Simulation summary

ordered Mg0.5Zn0.5Sn0.5Si0.5O3 (R3) by rigid-ion Morse (force field) → enthalpy of mixing ΔH_mix from the R3 end members Zn2SnSiO6 and Mg2SnSiO6 -2.994 meV per atom